Simulation summary

strontium platinum titanium oxide (Sr$_{2}$PtTiO$_{6}$) in I4/m, interstitial beryllium by the study of a defect (r2SCAN, against HSE06's band edges) → energy of formation of the defect with the Fermi energy at the gap centre, in the growth limit that favours it 3.59 eV, interstitial formation energy at mid-gap (elemental reference) -1.53 eV